Simulation summary

Cs2SnBr4I2 (space group #139) was studied in DFT-PBEsol (remark: without LO-TO splitting), where its highest Γ-point phonon frequency equals 198 cm⁻¹. MoNi2Cu (space group #123) was studied in DFT-PBEsol (remark: without LO-TO splitting), where its highest Γ-point phonon frequency equals 281 cm⁻¹. Ca2RuSi2 (space group C2/m) was studied in PET-MAD-S 1.6 (machine-learned potential) (remark: without LO-TO splitting), where its highest Γ-point phonon frequency equals 365 cm⁻¹. Within DFT-PBEsol, Y4Ru3Ni (space group #139) (remark: without LO-TO splitting) is found to have a highest Γ-point phonon frequency of 226 cm⁻¹. Y3Rh2Sn (space group #123) was studied in DFT-PBEsol (remark: without LO-TO splitting), where its highest Γ-point phonon frequency equals 195 cm⁻¹. Within DFT-PBEsol, Si5CGe4 (space group #8) (remark: without LO-TO splitting) is found to have a highest Γ-point phonon frequency of 615 cm⁻¹. Within PET-OMat-S (machine-learned potential), ordered In0.8Al0.2P0.4Sb0.6 (space group #44) (remark: without LO-TO splitting) is found to have a highest Γ-point phonon frequency of 331 cm⁻¹. Ta3Nb2Fe (space group Cmmm) was studied in DFT-PBEsol (remark: without LO-TO splitting), where its highest Γ-point phonon frequency equals 237 cm⁻¹. Sc4RhPt2Zn (space group #166) was studied in PET-MAD-S 1.6 (machine-learned potential) (remark: without LO-TO splitting), where its highest Γ-point phonon frequency equals 255 cm⁻¹. Ir4RhAl5 (space group #123) was studied in PET-OMat-S (machine-learned potential) (remark: without LO-TO splitting), where its highest Γ-point phonon frequency equals 410 cm⁻¹. Hf3PTe3 (space group #11) was studied in SevenNet-0 (machine-learned potential) (remark: without LO-TO splitting), where its highest Γ-point phonon frequency equals 335 cm⁻¹. Within PET-OMat-S (machine-learned potential), Ni3Bi2Te2 (space group C2/m) (remark: without LO-TO splitting) is found to have a highest Γ-point phonon frequency of 195 cm⁻¹.